Calculated properties

crystal  case  theory  remark  result
adsorbate-free Mo(110)  surface Mo atom (bonded to 10 Mo, and to Cl of the adsorbate; level with the adsorbate-free surface's top heavy atom; one of 3 alike) beside the adsorbed product of the step SiH2Cl2 → SiH2Cl* + Cl*, coverage 0.89 per nm²  r2SCAN on r2SCAN+rVV10 geometries  the product may have lower forms  ground-state QTAIM charge of Mo 0.11 e; Bader charge on Mo in the core-hole state, including the charge of the hole -0.31 e; range of initial-state Mo 3d5/2 core-level shifts among like atoms (max − min) 0.09 eV
otherwise clean Si(001)-2×1 with an in-plane strain of +1.5%  reaction SiH3* → SiH2* + H* (decomposition of an adsorbed fragment; the group's H moves to a surface Si atom that is three or more bonds from its site, and its Si atom bonds to a surface Si atom that is two bonds from its site) at the two atoms of one dimer (Si-SiH3 and Si-H), 2.44 nm² cell  r2SCAN+rVV10  a bare dimer is flat rather than buckled in some state; on this stretched face a flat dimer may be lower  product-state bond length of the newly formed H–Si bond 1.49 Å; d(Si-Si) of the new bond, product 2.42 Å